Compound  Symmetry  Theory  ΔE<sub>f</sub> [eV per atom]
monoclinic AuO  P2<sub>1</sub>/c, #14  r2SCAN+rVV10  -0.07
tetragonal MnCs<sub>4</sub>SbCl<sub>12</sub>  P4/mmm, #123  r2SCAN+U+rVV10  -1.68
trigonal RhInRb<sub>2</sub>O<sub>4</sub>  P-3m1, #164  DFT-r2SCAN  -1.46
CsRb(ClO3)2  C2/c  DFT-r2SCAN  -0.80